monoclinic Ba4Sr3Ca2 (100) [C2/m] (9.0 Å thick film) was studied in r2SCAN+SOC, where its electronic DOS in a window of about ±0.2 eV centered on the Fermi energy equals 2.173 states/eV per atom.
Within HSE06 hybrid DFT, Br substituting for O in alpha-AgGaO2 [R-3m] (25% Br) is found to have a theoretical highest occupied to lowest unoccupied eigenvalue gap of 0.000 eV.
Within HSE06 hybrid DFT, a neutral vacancy on the S sublattice (V_S) (site 2 of 3) in monoclinic Na5InS4 [P2_1/m] (40 atoms per supercell, pure elements as reference) (remark: doubtful: it includes the strain energy of another functional's geometry) is found to have a formation enthalpy of 2.78 eV.
Within HSE06 hybrid DFT, orthorhombic Ti5Co6Ni [Immm] (remark: doubtful: it includes the strain energy of another functional's geometry) is found to have a ΔEf of -0.11 eV per atom.
Pt6Cu8SnPb [P-1] was studied in SevenNet-l3i5 (machine-learned potential), where its vt (polycrystal) equals 1.573 km s⁻¹ and its Debye temperature ΘD from the average sound velocity equals 216.0 K.
Within r2SCAN meta-GGA, tetragonal Pt4Cu5 (001) [I4/mmm] (3.8 Å thick film) is found to have a mean nearest-neighbor separation of 2.553 angstrom, a vertical distance between the film's topmost and bottommost nuclei of 1.894 angstrom and a shortest interatomic contact of 2.543 angstrom.
Within GGA-PBEsol, WAu [Pm-3m] is found to have an electronic DOS in a window of about ±0.4 eV centered on the Fermi energy of 1.175 states/eV per atom and an enthalpy of mixing ΔH_mix with respect to pure Im-3m tungsten and Im-3m gold of 764.0 meV atom⁻¹.
rhombohedral Ti2V3Ir [R-3m] was studied in GGA-PBEsol, where its mean atomic volume equals 14.5 A^3/atom.
pyrite-type platinum pernitride was studied in GGA-PBEsol, where its theoretical largest spacing between adjacent energy levels near the Fermi level equals 1.615 eV and its theoretical highest occupied to lowest unoccupied eigenvalue gap equals 1.615 eV.
Within PBEsol+DMFT, tetragonal Ni9Al2Ge [P4/mmm] is found to have a max. long-lived d moment (PM state) of 0.152 μB and a largest equal-time local magnetic moment of any d shell of 1.003 μB.
Si-site Al (Al_Si) in orthorhombic W2Si [Fddd] (site fraction 1/12) was studied in GGA-PBEsol, where its electronic DOS in a window of about ±0.4 eV centered on the Fermi energy equals 0.503 states/eV per atom.
triclinic Cs2AuCuSeS [P1] was studied in GGA-PBEsol (remark: doubtful: it relaxed to a cell whose proportions differ from the given one's by over 8%), where its mean atomic volume equals 35.6 A^3/atom.